crystal & system & theory & remark & result \\
\hline
Si–H bond-breaking reaction of the model silicon cluster Si(SiH3)3-H with NH2O⁻ in water & 3 extra explicit H2O, [etchant] = 1 M, associative pathway & r2SCAN-D4/SMD//B3LYP-D4 & this method missed its lab check; the change with temperature is unreliable & base-10 logarithm of the per-bond Eyring rate in s⁻¹ at 80 °C and an etchant concentration of 1 mol L⁻¹ 1.1 \\
interstitial Mo inside the layer in free-standing monolayer MoS2 (2H) under 2% biaxial compression & - & r2SCAN+rVV10 & the same atoms are lower as another defect; not checked against measurements & uncharged-defect formation energy (μ_Mo from bulk bcc Mo) 5.03 eV; E^f(q = 0) at the Mo-rich limit 5.03 eV; E^f(q = 0) at the S-rich limit 7.76 eV \\
surface reaction SiH4(ads) + Br(ads) → SiH3(ads) + HBr(ads) on Mo(111) & - & rev-vdW-DF2 & not checked against measurements & reaction energy with each species adsorbed separately 0.68 eV \\
gaseous Au(PH3)⁻ & singlet, anion of: (phosphine)gold & ωB97X-D3(BJ) & - & d(Au–P) 3.058 Å \\
gaseous Mo(NtBu)2 & name: bis(tert-butylimido)molybdenum & ωB97M-V without VV10//ωB97X-D3(BJ) & a ground state's spin is unsure & permanent dipole moment 0.62 D \\
hydroxylated m-HfO2(-111) (2.3 terminal OH and 2.3 μ-OH per nm²) & band of the rock of CH3 bonded to Si (the highest in wavenumber of 3 such; 3 modes per cell) at the reacting site after the step O-H* + SiMe3Cl → O-SiMe3* + HCl, slab model with a cell area of 1.3 nm² & r2SCAN+rVV10 & such values missed their lab check in r2SCAN+rVV10; the product may have lower forms & harmonic vibrational frequency (intensity-weighted average) 854 1/cm; ν̃_harm with H replaced by ²H 732 1/cm \\
sapphire (aluminium oxide) & (Si_Al + H_i) complex, charge state -1, total spin 1/2, approximate point group C3 & r2SCAN on HSE06 geometries & - & net unpaired spin on all aluminum atoms combined 0.02 electrons; net unpaired spin on all hydrogen atoms combined 0.01 electrons; net unpaired spin on all oxygen atoms combined 0.41 electrons; net unpaired spin on all silicon atoms combined 0.56 electrons \\
amorphous InGaO_x (In/Ga = 1/1) & Ga atom (bonded to 5 O; 3.21 Å from the defect) at an O vacancy holding two H (charge +2; as one H on metal and a hydroxyl; the missing O was bonded to 1 In and 2 Ga; nearest metals In at 2.0 Å, Ga at 2.2 Å, Ga at 2.2 Å, Ga at 3.2 Å and In at 3.3 Å) & r²SCAN & such values missed their lab check; a learned potential made the glass; the structure isn't a minimum in HSE06 & C_Q(⁷¹Ga) 15.6 MHz; η (EFG) 0.57 \\